First-principles data

r2SCAN+rVV10 gives one CH4 molecule in amorphous hydrogenated silicon carbide (a-SiC:H) containing 42 at.% hydrogen (Si<sub>40</sub>C<sub>44</sub>H<sub>60</sub> model) (at one cell's lowest site, centred 2.35 Å from the nearest atom of the undisturbed glass, closest contact H to H 1.90 Å, at rest) (remark: the glass is a bond-switching model) a harmonic wavenumber of the guest with the glass held still (7th highest mode) of 1310 cm-1, a harmonic wavenumber of the guest with the glass held still (8th highest mode) of 1310 cm-1, a harmonic wavenumber of the guest with the glass held still (9th highest mode) of 1300 cm-1, a harmonic wavenumber of the guest with the glass held still (10th highest mode) of 310 cm-1, a harmonic wavenumber of the guest with the glass held still (11th highest mode) of 210 cm-1 and a harmonic wavenumber of the guest with the glass held still (12th highest mode) of 180 cm-1.
r2SCAN gives an O atom (bonded to 2 Ga and 1 Zn; 2.91 Å from the defect) at an O vacancy (charge 0; the missing O was bonded to 2 Ga and 1 Zn; nearest metals Ga at 1.5 Å, Ga at 1.6 Å, Zn at 1.9 Å, Zn at 3.1 Å and Ga at 3.7 Å) in low-density non-crystalline InGaZnO<sub>4</sub> (mass density 5.24 g/cm³) (remark: such values missed their lab check; a learned potential made the glass) a quadrupole coupling C_Q of ¹⁷O of 5.46 MHz and a field-gradient asymmetry η of 0.52.
transition-state theory on rev-vdW-DF2//r2SCAN+rVV10 predicts that the reaction O-[C4H12NSi]* + HfCl4 → O-HfCl3* + [C4H12NSi]Cl* at a full inhibitor layer of bis(dimethylamino)dimethylsilane (bound by SiMe2(NMe2)2 + H* → SiC4H12N* + C2H7N; 2.0 per nm²) on a-TiO<sub>2</sub> (4.1 OH/nm²) (1.46 nm² cell, gas at 10 Pa) (remark: not checked against measurements; one patch of a glass that a learned potential made; with estimated vibrations) has a log10 of the rate constant of the reaction from the adsorbed state in s⁻¹ (250 °C) of 3.9.
RPBE gives interstitial O at the coincidence interface of Al3Sc(111) with N-terminated WC-type TaN(0001) (one solute atom per 0.87 nm², matched at 1:4 surface cells, rotated by 0°, TaN strained by -1.6% and -1.6%) (remark: not checked against measurements; an idealized interface, with no sites tried inside the TaN) a segregation energy from an interstitial site in bulk Al3Sc (negative if bound) (most stable site) of -0.97 eV.
PBE0-D3(BJ)//ωB97X-D3(BJ) predicts that the gas-phase dissociative electron attachment e⁻ + Zr(OtBu)3 → Zr(OtBu)2 + OtBu⁻ (remark: not checked against measurements) has a thermochemical threshold energy at 0 K of 3.51 eV.
r2SCAN predicts that the Σ17 (223)[1-10] symmetric tilt grain boundary in L12 Al3Sc has a shortest Al-Al distance of 2.66 Å, a shortest Al-Sc distance of 2.74 Å and a shortest Sc-Sc distance of 3.67 Å.
a mean-field microkinetic model on r2SCAN+rVV10//rev-vdW-DF2 (worse than guessing on published processes) gives thermal atomic layer deposition of Mo on Mo(110) using Mo(CH<sub>2</sub>CHCH<sub>2</sub>)<sub>4</sub>, HI and H<sub>2</sub>, pulsed in that order (doses: 10 Pa for 2 s then 100 Pa for 10 s then 100 Pa for 10 s, with 5 s purges) (remark: this model missed its lab check; the precursor already loosens a ligand as it lands; the model has no sink for the precursor's carbon, so any that stays limits growth; no growth of Mo, with solid MoC favoured; that may be false, as this functional puts deposition too far uphill) a net Mo growth per cycle (200 °C) of 0.00 atoms/nm², a net Mo growth per cycle (300 °C) of 0.0071 atoms/nm² and a net Mo growth per cycle (400 °C) of 0.020 atoms/nm².
ωB97M(2)//PBE0-D3(BJ) predicts that the gas-phase reaction CH3C(CH2)CH3 → CH3CCH2 + CH3 (remark: not checked against measurements) has a reaction enthalpy at 298 K of 421.8 kJ/mol.